DFT results

Formula & Symmetry & Functional & Result \\
\hline
In1 S2 Zr1 & No. 166 & r2SCAN+rVV10 & 5s orbital population per In atom (occupied states) 1.5; centroid of the occupied In 5s PDOS (E$_F$ = 0) -4.39 eV; 5p orbital population per In atom (occupied states) 1.4; 4d orbital population per Zr atom (occupied states) 2.8; 3p orbital population per S atom (occupied states) 4.6; centroid of the occupied S 3p PDOS (E$_F$ = 0) -4.07 eV \\
Au2 Mg7 Pt2 & No. 44 & DFT (r2SCAN) & 5d orbital population per Pt atom (occupied states) 9.5; centroid of the occupied Pt 5d PDOS (E$_F$ = 0) -3.27 eV; 5d orbital population per Au atom (occupied states) 9.8; centroid of the occupied Au 5d PDOS (E$_F$ = 0) -5.07 eV \\
Fr2PbTe2 & Ibam & r2SCAN+rVV10 & 6s orbital population per Pb atom (occupied states) 2.0; occupied Pb 6s band centre relative to the VBM -7.62 eV; 6p orbital population per Pb atom (occupied states) 1.9; 5s orbital population per Te atom (occupied states) 1.8; occupied Te 5s band centre relative to the VBM -10.15 eV; 5p orbital population per Te atom (occupied states) 4.9 \\
eldfellite-type NaV(SO$_4$)$_2$ & - & r2SCAN+U & 3d orbital population per V atom (occupied states) 3.1; occupied V 3d band centre relative to the VBM -2.29 eV; 3p orbital population per S atom (occupied states) 1.2; occupied S 3p band centre relative to the VBM -7.52 eV; 2p orbital population per O atom (occupied states) 4.9; occupied O 2p band centre relative to the VBM -4.28 eV \\
Ba1 Ga1 P1 Ru1 & No. 129 & DFT (r2SCAN) & 5p orbital population per Ba atom (occupied states) 6.0; centroid of the occupied Ba 5p PDOS (E$_F$ = 0) -14.04 eV; 4d orbital population per Ru atom (occupied states) 7.6; centroid of the occupied Ru 4d PDOS (E$_F$ = 0) -2.85 eV; 4s orbital population per Ga atom (occupied states) 1.4; centroid of the occupied Ga 4s PDOS (E$_F$ = 0) -5.61 eV \\
In1 Pd2 Y5 & No. 140 & DFT (r2SCAN) & 5p orbital population per In atom (occupied states) 2.8; centroid of the occupied In 5p PDOS (E$_F$ = 0) -1.57 eV \\
Ga1 Hf1 O6 Sb1 & No. 102 & DFT (r2SCAN) & 4s orbital population per Ga atom (occupied states) 0.5; occupied Ga 4s band centre relative to the VBM -6.14 eV; 4p orbital population per Ga atom (occupied states) 0.7; occupied Ga 4p band centre relative to the VBM -4.04 eV; 5d orbital population per Hf atom (occupied states) 1.6; occupied Hf 5d band centre relative to the VBM -3.53 eV \\
Na3ReCl7 & Cm & r2SCAN+rVV10 & 5d orbital population per Re atom (occupied states) 4.9; occupied Re 5d band centre relative to the VBM -2.95 eV; 3p orbital population per Cl atom (occupied states) 5.5; occupied Cl 3p band centre relative to the VBM -2.45 eV \\
ferroelectric RbH$_2$PO$_4$ & - & DFT (r2SCAN) & 2p orbital population per O atom (occupied states) 5.1; occupied O 2p band centre relative to the VBM -2.49 eV \\
La1 Rh1 S1 & No. 187 & DFT (r2SCAN) & 3p orbital population per S atom (occupied states) 4.4; centroid of the occupied S 3p PDOS (E$_F$ = 0) -5.06 eV \\
Ga2 Mg1 Pt4 Zn1 & No. 166 & DFT (r2SCAN) & 5d orbital population per Pt atom (occupied states) 9.2; centroid of the occupied Pt 5d PDOS (E$_F$ = 0) -3.71 eV; 3d orbital population per Zn atom (occupied states) 10; centroid of the occupied Zn 3d PDOS (E$_F$ = 0) -7.72 eV; 4s orbital population per Ga atom (occupied states) 1.2; centroid of the occupied Ga 4s PDOS (E$_F$ = 0) -7.95 eV \\
Ir1 Pt1 Ti2 & No. 123 & DFT (r2SCAN) & 3d orbital population per Ti atom (occupied states) 2.8; centroid of the occupied Ti 3d PDOS (E$_F$ = 0) -2.34 eV; 5d orbital population per Ir atom (occupied states) 8.0; centroid of the occupied Ir 5d PDOS (E$_F$ = 0) -3.29 eV; 5d orbital population per Pt atom (occupied states) 8.8; centroid of the occupied Pt 5d PDOS (E$_F$ = 0) -4.31 eV \\
Ga1 La1 Sn2 & No. 123 & DFT (r2SCAN) & 5d orbital population per La atom (occupied states) 2.4; centroid of the occupied La 5d PDOS (E$_F$ = 0) -2.71 eV; 4f orbital population per La atom (occupied states) 0.2; centroid of the occupied La 4f PDOS (E$_F$ = 0) -1.27 eV; 4s orbital population per Ga atom (occupied states) 1.4; centroid of the occupied Ga 4s PDOS (E$_F$ = 0) -5.38 eV \\
K2 Na2 O13 Sm4 Ta2 & No. 15 & DFT (r2SCAN) & 2p orbital population per O atom (occupied states) 5.0; occupied O 2p band centre relative to the VBM -1.75 eV \\
Co1 Hf6 N4 & No. 63 & DFT (r2SCAN) & 3d orbital population per Co atom (occupied states) 7.8; centroid of the occupied Co 3d PDOS (E$_F$ = 0) -2.30 eV; 5d orbital population per Hf atom (occupied states) 2.6; centroid of the occupied Hf 5d PDOS (E$_F$ = 0) -3.46 eV; 2p orbital population per N atom (occupied states) 4.1; centroid of the occupied N 2p PDOS (E$_F$ = 0) -5.65 eV \\
Hg1 Ir2 Lu3 & No. 123 & DFT (r2SCAN) & 5d orbital population per Hg atom (occupied states) 9.8; centroid of the occupied Hg 5d PDOS (E$_F$ = 0) -7.99 eV \\
As3 Co2 Mn3 Rh1 & No. 38 & DFT (r2SCAN) & 4s orbital population per As atom (occupied states) 1.6; centroid of the occupied As 4s PDOS (E$_F$ = 0) -12.70 eV; 4p orbital population per As atom (occupied states) 3.9; centroid of the occupied As 4p PDOS (E$_F$ = 0) -5.04 eV \\
Pd2 Ru1 Y4 & No. 166 & DFT (r2SCAN) & 4d orbital population per Y atom (occupied states) 2.0; centroid of the occupied Y 4d PDOS (E$_F$ = 0) -2.02 eV; 4d orbital population per Ru atom (occupied states) 7.6; centroid of the occupied Ru 4d PDOS (E$_F$ = 0) -1.68 eV; 4d orbital population per Pd atom (occupied states) 9.2; centroid of the occupied Pd 4d PDOS (E$_F$ = 0) -3.62 eV \\
Fe1 Ga5 Ir6 & No. 71 & DFT (r2SCAN) & 3d orbital population per Fe atom (occupied states) 6.4; centroid of the occupied Fe 3d PDOS (E$_F$ = 0) -4.32 eV; 5d orbital population per Ir atom (occupied states) 8.1; centroid of the occupied Ir 5d PDOS (E$_F$ = 0) -3.83 eV; 4s orbital population per Ga atom (occupied states) 1.0; centroid of the occupied Ga 4s PDOS (E$_F$ = 0) -8.95 eV \\
Cs2 K1 Sb1 & No. 194 & r2SCAN+rVV10 & 5p orbital population per Cs atom (occupied states) 6.0; occupied Cs 5p band centre relative to the VBM -9.84 eV; 3p orbital population per K atom (occupied states) 6.0; occupied K 3p band centre relative to the VBM -14.91 eV; 5s orbital population per Sb atom (occupied states) 1.8; occupied Sb 5s band centre relative to the VBM -7.19 eV \\
Ca3EuV4O12 & Pm & r2SCAN+U & 5d orbital population per Eu atom (occupied states) 1.0; centroid of the occupied Eu 5d PDOS (E$_F$ = 0) -4.83 eV; 4f orbital population per Eu atom (occupied states) 6.5; centroid of the occupied Eu 4f PDOS (E$_F$ = 0) -0.80 eV; 3d orbital population per V atom (occupied states) 3.0; centroid of the occupied V 3d PDOS (E$_F$ = 0) -4.12 eV \\
Ba1 Ge1 Mg2 Si1 & No. 107 & DFT (r2SCAN) & 3p orbital population per Si atom (occupied states) 4.0; centroid of the occupied Si 3p PDOS (E$_F$ = 0) -2.46 eV \\
Rb3Na2AgF9 & C2/m & DFT (r2SCAN) & 4p orbital population per Rb atom (occupied states) 6.0; centroid of the occupied Rb 4p PDOS (E$_F$ = 0) -7.63 eV; 4d orbital population per Ag atom (occupied states) 8.7; centroid of the occupied Ag 4d PDOS (E$_F$ = 0) -4.95 eV; 2p orbital population per F atom (occupied states) 5.7; centroid of the occupied F 2p PDOS (E$_F$ = 0) -2.02 eV \\
Cs1 Hf1 K1 Se3 & No. 15 & r2SCAN+rVV10 & 5p orbital population per Cs atom (occupied states) 6.0; occupied Cs 5p band centre relative to the VBM -8.10 eV; 3p orbital population per K atom (occupied states) 6.0; occupied K 3p band centre relative to the VBM -13.46 eV; 5d orbital population per Hf atom (occupied states) 2.7; 4p orbital population per Se atom (occupied states) 4.9 \\
CaScSi3O8(OH) & P-1 & DFT (r2SCAN) & 3d orbital population per Sc atom (occupied states) 1.1; occupied Sc 3d band centre relative to the VBM -2.47 eV; 1s orbital population per H atom (occupied states) 0.3; occupied H 1s band centre relative to the VBM -6.52 eV; 3p orbital population per Si atom (occupied states) 0.9; occupied Si 3p band centre relative to the VBM -4.13 eV \\
Ba3 Bi1 Zn3 & No. 176 & DFT (r2SCAN) & 6p orbital population per Bi atom (occupied states) 4.9; centroid of the occupied Bi 6p PDOS (E$_F$ = 0) -1.71 eV \\
Cu1 La2 Ni3 Sb4 & No. 115 & DFT (r2SCAN) & 5d orbital population per La atom (occupied states) 2.3; centroid of the occupied La 5d PDOS (E$_F$ = 0) -2.85 eV; 4f orbital population per La atom (occupied states) 0.2; centroid of the occupied La 4f PDOS (E$_F$ = 0) -1.71 eV; 3d orbital population per Ni atom (occupied states) 9.0; centroid of the occupied Ni 3d PDOS (E$_F$ = 0) -1.95 eV \\
C$_{20}$H$_{24}$N$_2$O$_{14}$Rb$_2$ & No. 2 & r2SCAN+rVV10 & 2p orbital population per N atom (occupied states) 3.4; occupied N 2p band centre relative to the VBM -5.55 eV; 1s orbital population per H atom (occupied states) 0.5; occupied H 1s band centre relative to the VBM -5.54 eV \\
Ba2 In3 Mg1 Pt4 & No. 115 & DFT (r2SCAN) & 5p orbital population per Ba atom (occupied states) 6.0; centroid of the occupied Ba 5p PDOS (E$_F$ = 0) -13.61 eV; 5d orbital population per Pt atom (occupied states) 9.3; centroid of the occupied Pt 5d PDOS (E$_F$ = 0) -2.95 eV; 5s orbital population per In atom (occupied states) 1.4; centroid of the occupied In 5s PDOS (E$_F$ = 0) -5.76 eV \\
C$_{12}$H$_{16}$Br$_2$ & No. 14 & r2SCAN+rVV10 & 2p orbital population per C atom (occupied states) 3.2; 1s orbital population per H atom (occupied states) 0.7; occupied H 1s band centre relative to the VBM -5.05 eV; 4p orbital population per Br atom (occupied states) 5.2; occupied Br 4p band centre relative to the VBM -1.99 eV \\
Cr2 Ir1 & No. 227 & DFT (r2SCAN) & 3d orbital population per Cr atom (occupied states) 5.2; centroid of the occupied Cr 3d PDOS (E$_F$ = 0) -2.68 eV; 5d orbital population per Ir atom (occupied states) 7.9; centroid of the occupied Ir 5d PDOS (E$_F$ = 0) -3.80 eV \\
Ag1 Au4 Ti1 & No. 47 & DFT (r2SCAN) & 3d orbital population per Ti atom (occupied states) 2.9; centroid of the occupied Ti 3d PDOS (E$_F$ = 0) -2.09 eV; 4d orbital population per Ag atom (occupied states) 9.9; centroid of the occupied Ag 4d PDOS (E$_F$ = 0) -4.51 eV; 5d orbital population per Au atom (occupied states) 9.7; centroid of the occupied Au 5d PDOS (E$_F$ = 0) -4.68 eV \\